Within the study of doping limits (r²SCAN+rVV10, against HSE06's band edges), Ruddlesden-Popper Ba2ZrS4 is found to have an n-type Fermi-level pinning position below the conduction band edge of -1.395 eV.
Within the study of doping limits (r²SCAN, against HSE06's band edges), LiBiSi2O6 (C2/c) is found to have an n-type Fermi-level pinning position below the conduction band edge of 1.53 eV and a p-type doping limit above the VBM of 1.20 eV.
Within the study of doping limits (r²SCAN, against HSE06's band edges), CuAlTeSe (No. 9) is found to have an n-type Fermi-level pinning position below the conduction band edge of 1.19 eV, a p-type doping limit above the VBM of -0.12 eV and a lesser of the p-type doping limit above EV and the n-type doping limit below EC of -0.12 eV.
Within the study of doping limits (r²SCAN+rVV10, against HSE06's band edges), CuSbS3 (No. 148) is found to have an n-type Fermi-level pinning position below the conduction band edge of -0.68 eV.
MgGa2Te4 (No. 82) was studied in the study of doping limits (r²SCAN+rVV10, against HSE06's band edges), where its n-type Fermi-level pinning position below the conduction band edge equals 0.67 eV, its p-type doping limit above the VBM equals 0.70 eV and its lesser of the p-type doping limit above EV and the n-type doping limit below EC equals 0.67 eV.
ordered Cd0.5Zn0.5O (No. 166) was studied in the study of doping limits (r²SCAN, against HSE06's band edges), where its n-type Fermi-level pinning position below the conduction band edge equals -1.17 eV and its p-type doping limit above the VBM equals 0.70 eV.
antifluorite sodium monoxide was studied in the study of doping limits (r²SCAN, against HSE06's band edges), where its n-type Fermi-level pinning position below the conduction band edge equals -0.30 eV and its p-type doping limit above the VBM equals 0.03 eV.
Within the study of doping limits (r²SCAN, against HSE06's band edges), Zn2TiO4 (dizinc titanate) (No. 122) is found to have an n-type Fermi-level pinning position below the conduction band edge of 0.22 eV and a p-type doping limit above the VBM of 1.57 eV.
Within the study of doping limits (r²SCAN, against HSE06's band edges), TbPS4 (I41/acd) is found to have an n-type Fermi-level pinning position below the conduction band edge of 0.76 eV and a p-type doping limit above the VBM of 0.17 eV.
In12Ga4Ir2O15 (Pnn2) was studied in the study of doping limits (r²SCAN, against HSE06's band edges), where its n-type Fermi-level pinning position below the conduction band edge equals 0.27 eV and its p-type doping limit above the VBM equals 0.87 eV.
Within the study of doping limits (r²SCAN, against HSE06's band edges), Tb2Zr2O7 (Fd-3m) is found to have an n-type Fermi-level pinning position below the conduction band edge of 0.71 eV.
Hg2CdSe3 (No. 9) was studied in the study of doping limits (r²SCAN+rVV10, against HSE06's band edges), where its n-type Fermi-level pinning position below the conduction band edge equals -0.85 eV, its p-type doping limit above the VBM equals -0.04 eV and its lesser of the p-type doping limit above EV and the n-type doping limit below EC equals -0.85 eV.